Computed values

YCu [Pm-3m], (110) surface, 7.3 Å film | DFT-r2SCAN | electronic density of states near the Fermi level (within about 0.2 eV) 0.782 states/eV per atom
tetragonal Fe2B [I4/mcm], (101) surface, 8.0 Å film | BLYP | electronic density of states near the Fermi level (within about 0.2 eV) 0.816 states/eV per atom | spin polarization near the Fermi level -31.67 % | maximum local spin moment 2.406 μB
TiTaGeSi3(100) surface [C2, #5], 6.4 Å film | DFT-PBE | electronic density of states near the Fermi level (within about 0.2 eV) 0.544 states/eV per atom
MnNbAs2, film, in (10-10) orientation,, about 9 Å thick, with Sn for the outermost As | DFT-PBEsol | electronic density of states near the Fermi level (within about 0.2 eV) 0.858 states/eV per atom | spin polarization near the Fermi level -18.17 % | maximum local spin moment 3.230 μB
TaWN2(11-20) surface [P3m1, #156], 7.6 Å film | DFT-PBEsol | electronic density of states near the Fermi level (within about 0.2 eV) 0.465 states/eV per atom
ZrWTe8 [P422], (110) surface, 9.1 Å film | DFT-PBEsol | electronic density of states near the Fermi level (within about 0.2 eV) 0.425 states/eV per atom
layered LiTiO2 | DFT-r2SCAN | electronic density of states near the Fermi level (within about 0.2 eV) 0.424 states/eV per atom | average vF 3.615 10⁵ m/s
RuNiGaAl [P4mm], (110) surface, 8.4 Å film | DFT-PBE | electronic density of states near the Fermi level (within about 0.2 eV) 0.541 states/eV per atom
MoReS4 [Pm, #6] | r2SCAN+rVV10 | electronic density of states near the Fermi level (within about 0.2 eV) 0.448 states/eV per atom
orthorhombic PtSi(010) surface [Pnma, #62], 3.6 Å film | optB88-vdW | electronic density of states near the Fermi level (within about 0.2 eV) 0.579 states/eV per atom
ordered Zr0.5Ti0.5S(110) surface [P4mm, #99], 9.8 Å film | RPBE | electronic density of states near the Fermi level (within about 0.2 eV) 0.719 states/eV per atom
CrMnAs2, (010) film, about 12 Å thick (on the ordered crystal's own axes) | DFT-PBEsol | electronic density of states near the Fermi level (within about 0.2 eV) 0.702 states/eV per atom | spin polarization near the Fermi level -0.36 % | maximum local spin moment 2.549 μB
Ba2CuO3(001) surface [Immm, #71], 13.0 Å film | PBE+D3(BJ) (remark: doubtful) | electronic density of states near the Fermi level (within about 0.2 eV) 0.111 states/eV per atom
VPBr [P6_3mc, #186], ultrathin sheet, 2 layers | DFT (LDA) | electronic density of states near the Fermi level (within about 0.2 eV) 0.977 states/eV per atom | spin polarization near the Fermi level -9.45 % | maximum local spin moment 0.263 μB
CoFe, film, in (010) orientation,, about 10 Å thick ({110} on the underlying cubic axes), with Mn for the outermost Fe | PW91 | electronic density of states near the Fermi level (within about 0.2 eV) 0.975 states/eV per atom | spin polarization near the Fermi level -41.59 % | maximum local spin moment 3.151 μB
D022 TiAl3 [I4/mmm] | DFT (LDA) | electronic density of states near the Fermi level (within about 0.2 eV) 0.439 states/eV per atom | average vF 4.566 10⁵ m/s